First-principles data

formula & case & method & remark & result \\
\hline
bare monoclinic HfO2(001) & reacted Si2H6 (split into H5Si2 (on Hf and O) and H (on Hf)), coverage 0.95 per nm² & r²SCAN on r²SCAN+rVV10 geometries & the surface is metastable, as it has a lower form; other products may be lower & vacuum level with the adsorbate relative to that of the adsorbate-free surface -0.21 eV \\
chlorine incorporated in place of oxygen in the amorphous InGaZnO4 network & - & HSE06 (relaxed in HSE06) & a learned potential made the glass; not checked against measurements; a lower hop is often missed; one hop doesn't show how mobile it is & standard deviation over sites of the lowest single-hop barrier for Cl migration, charge +1 0.88 eV \\
Y-doped wurtzite Al0.67Sc0.33N with Y on 16.7% of cation sites & (0001) film at -2% biaxial strain, one quasi-random Al24Sc16Y8N48 cell, uniform polarization reversal through the layered hexagonal structure & r²SCAN+rVV10 & - & c-axis spontaneous polarization, half the polarization change on switching 104.4 μC/cm2; mean anion displacement relative to the cations 1.085 Å; effective charge of an anion over its travel -2.98 e \\
clean Mo(110) & band of the C-H stretch of CH2 bonded to C and two Mo (the lower in wavenumber of 2 such; one mode per cell) at the reacting site after the step Et* → CH2=CH2* + H* (earlier: Et is adsorbed alone), 1.1 nm² cell & DFT-PBEsol & the product may have lower forms & average length of the stretching bonds 1.145 Å \\
In_4 cluster on TiN(111) with NH at 100% of the next-layer N sites & unreacted with the surface & DFT-PBEsol & the same calculation in r2SCAN+rVV10 missed its lab check; an idealized termination & heaped or upright minus flat-lying energy difference -0.22 eV \\
O2 at the β-Si3N4(0001) surface with Cl and NH densities of 6.0 and 6.0 per nm² & coverage 0.67 per nm², intact & ωB97M-V//r²SCAN+rVV10 & not checked against measurements & binding energy to the surface (negative if bound) -0.10 eV \\
homogeneous gas reaction in which MoOF4 and SiCl4 swap ligands to yield MoOClF3 and SiCl3F & - & PBE0-D3(BJ)//ωB97X-D3(BJ) & not checked against measurements & enthalpy change from reactants to products at 298 K -30.9 kJ/mol \\
AlCl3 on the Al/Sc-terminated (111) surface of Al3Sc at an initial Br coverage of 7.7 atoms nm⁻² & 1.16 nm² cell & RPBE//rev-vdW-DF2 & a rough estimate, and no saddle & adlayer penetration energy, referenced to the gas-phase molecule 2.30 eV \\